With LAK on r2SCAN geometries, we obtain for an O atom (of a hydroxyl; neighbours Ga at 2.09 Å (which has 5 O), In at 2.11 Å (5 O), Zn at 2.23 Å (5 O); H at 0.991 Å; 0.99 Å from the defect) at interstitial H (charge +1; as a hydroxyl; nearest metals In at 2.5 Å, Ga at 2.6 Å, Ga at 2.7 Å, Zn at 2.7 Å and In at 3.0 Å) in amorphous InGaZnO4 (remark: such values missed their lab check; a learned potential made the glass) a C_Q(¹⁷O) of -4.97 MHz and an EFG asymmetry parameter η of 0.75.